DFT results

formula  space group  theory  result
CaPd2Si2  #139  DFT-r2SCAN  net spin moment 0.0 μB/atom
NaLiTiO3  C2/c  DFT-r2SCAN  ΔEf -2.7 eV per atom